Calculated properties

Compound & Case & Method & Remark & Spectral weight retained by the unfolded band at EF [%] & Mg band character at EF [%] & Percentage contribution of the replaced atom to the undoped band at the Fermi level [%] \\
\hline
Ge (Fd-3m) with Mg on 0.781% of the Ge sites (3.4×10²⁰ cm⁻³) & periodic array of neutral dopants, at the undoped r2SCAN lattice, no spin-orbit coupling, conduction band edge taken at L & TASK on r2SCAN geometries & not checked against measurements; the band is ill-defined at some k-points & 53 & 1.9 & 0.8 \\